First-principles data

| crystal | symmetry | functional | mean electron effective mass [m_e] |
|---|---|---|---|
| tetragonal Ca1 Cl4 K1 Rb1 | I4mm, #107 | r2SCAN+rVV10 | 0.47 |
| cubic Ba2 Fe1 O6 Sb1 | Fm-3m, #225 | r2SCAN+U | 1.40 |
| rhombohedral In1 Pb8 Rb5 | R-3m, #166 | r2SCAN | 0.28 |
| orthorhombic As1 O7 Y3 | Cmcm, #63 | r2SCAN | 0.76 |
| rhombohedral Cs3 Ir2 O6 | R-3, #148 | r2SCAN | 7.00 |
| tetragonal O5 Pb1 Ra4 | I4, #79 | r2SCAN | 0.77 |
| trigonal Ba4 O9 Ta2 | P-3c1, #165 | r2SCAN | 1.40 |
| Li4Al3Si3O12Cl | P-43n | r2SCAN | 0.51 |
| monoclinic Np1 Rh2 S6 Tl2 | C2/m, #12 | r2SCAN | 0.50 |
| orthorhombic F3 H1 Tl2 | Immm, #71 | r2SCAN+rVV10 | 0.59 |
| Tb2Sn2O7 | Fd-3m | r2SCAN | 0.36 |
| monoclinic Ca4 I2 Te3 | C2/m, #12 | r2SCAN+rVV10 | 0.48 |
| NaInW2O8 | P2/c | r2SCAN | 5.90 |
| K2ZnMnCl6 | R-3 | r2SCAN+U | 0.43 |
| CsAgMnBr4 | P21/m | r2SCAN+U+rVV10 | 0.39 |
| monoclinic Cs1 H1 Se1 Si1 Te1 | Cm, #8 | r2SCAN+rVV10 | 0.30 |
| triclinic C16H12N2OS | P-1, #2 | r2SCAN+rVV10 | 12.00 |
| monoclinic Ga1 Si1 Te3 | C2/m, #12 | r2SCAN+rVV10 | 0.49 |
| KAgSe | P4/nmm | r2SCAN+rVV10 | 0.20 |
| monoclinic Cr2 Cs1 Fe1 O8 | C2/m, #12 | r2SCAN+U | 3.00 |
| monoclinic K2MnF5·H2O | P2_1/m, #11 | r2SCAN+U | 10.00 |
| tetragonal Au2 O1 Rb4 | I4/mmm, #139 | r2SCAN | 0.55 |
| NaTlRuCl6 | C2 | r2SCAN+rVV10 | 39.00 |
| monoclinic I2 K1 | C2/m, #12 | r2SCAN+rVV10 | 0.77 |
| orthorhombic Bi2 Co2 Sc1 Ta1 | Pmn2_1, #31 | r2SCAN | 1.40 |
| rhombohedral Cl3 In1 Sn1 | R-3, #148 | r2SCAN+rVV10 | 0.97 |
| orthorhombic Br4 Pd1 Rb1 Tl1 | Pmmm, #47 | r2SCAN+rVV10 | 0.83 |
| monoclinic C2HAg2ClN2S2 | P2_1/c, #14 | r2SCAN+rVV10 | 6.80 |
| orthorhombic B1 H4 Li1 O4 | Pbca, #61 | r2SCAN | 0.58 |
| monoclinic C4 Cl2 O4 Os1 | C2/c, #15 | r2SCAN+rVV10 | 2.50 |
| BaGeSe3 | C2/m | r2SCAN+rVV10 | 0.77 |
| NaCuCoF5 | P-1 | r2SCAN+U | 14.00 |